| compound | space group | system | functional | remark | result |
|---|---|---|---|---|---|
| C2MoU | Pnma | (100) surface, 11.2 Å film | hybrid DFT (HSE06) | doubtful: it includes the strain energy of another functional's geometry | surface energy σ 3.63 J/m^2 |
| As2IrLa | R-3m | - | hybrid DFT (HSE06) | - | calculated HOMO-LUMO energy gap ΔEHL 0.037 eV |
| CaPd4Sn2 | I4/mcm | (101) surface, 5.8 Å film | DFT (LDA) | doubtful: it includes the strain energy of another functional's geometry | surface energy σ 1.36 J/m^2 |
| Al3B4N7 | R3m | C substituting for N (site 5 of 7), 4.76% C | DFT (r2SCAN) | - | cell parameter a 2.815 Å; lattice parameter c 48.53 Å; average distance from the dopant atom to the nearest neighboring atom 1.536 Å; atomic volume change ΔΩ/Ω0 0.706 % |
| MgSnP | R-3m | - | DFT-PBEsol | - | D(E) averaged from about 0.2 eV below to about 0.2 eV above EF 0.042 states/eV per atom |
| Ir3Rh5 | P4/mmm | (110) surface, 3.8 Å film | hybrid DFT (HSE06) | - | calculated E_gap 0.00 eV |
| P2S7 | P-1 | Cl substituting for S (site 3 of 7), 1 in 28 | r2SCANh | - | calculated max. energy gap near EF 1.863 eV; calculated HOMO-LUMO energy gap ΔEHL 1.863 eV; total spin magnetic moment of the cell 1 Bohr magnetons; maximum site-projected spin moment 0.357 Bohr magnetons |
| Co3Fe2Ni2 | - | (100) slab, about 8 Å thick (on the ordered crystal's own axes), with Ru for the outermost Fe | hybrid DFT (HSE06) | - | D(E) averaged from about 0.2 eV below to about 0.2 eV above EF 0.284 states/eV per atom; spin polarization near the Fermi level -34.13 %; maximum site-projected spin moment 3.224 Bohr magnetons |